First-principles data

ordered HfS0.5Se1.5 (P3m1) by r²SCAN+D3(BJ) → a-axis lattice constant 3.717 angstrom, unit cell dimension c 12.22 angstrom
Sn3Ge2SiN8 (Pm) by PBE+D3 → enthalpy of formation -0.1 eV per atom
VNbN2(11-20) surface (P3m1), d_slab = 6.2 Å by PBE → ⟨dNN⟩ 1.898 angstrom, film thickness (nucleus to nucleus) 4.897 angstrom, closest atom–atom distance 1.796 angstrom
ZnAl2(001) surface (Immm), d_slab = 8.5 Å by PBEsol → surface energy γ 1.1 J m⁻²
tetragonal FeS, nanosheet, 2-layer slab by rVV10 (remark: doubtful) → cleaving energy 0.5 J m⁻²
NaLaTi2O6 (I-42m), (100) surface, 8.2 Å film by PBEsol+U → calculated min. direct gap 2.668 eV
BaN2(010) surface (C2/c), d_slab = 6.5 Å by PBE → density of states within about 0.2 eV of the Fermi energy 0.501 states/eV per atom
ordered Sn0.375Ge0.375Si0.25 (P3m1), neutral Sn antisite on the Si site (Sn_Si) (next to 1 Ge and 3 Sn), 32-atom host supercell by r²SCAN → density of states within about 0.4 eV of the Fermi energy 0.064 states/eV per atom
B20 RhGe(001) surface (P2_13), d_slab = 7.3 Å by r²SCAN → surface energy γ 1.3 J m⁻²
willemite-II Si3N4 by HSE06@PBE → calculated band-gap energy 5.6 eV; vs experiment: Si3N4 (amorphous): band gap 5.0 eV (stoichiometric)
ZnCdIn4O8 (I-4m2), Ga atom occupying an In lattice site (Ga_In), sublattice concentration 1/8 by HSE06@PBE → calculated largest gap near EF 2.629 eV, calculated HOMO-LUMO gap 2.629 eV
Mg7ZnO8 (P2/m), neutral Mg vacancy (site 2 of 5), 32-atom cell by PBE → cell spin magnetic moment 1.999 Bohr magnetons, maximum site-projected spin moment 0.247 Bohr magnetons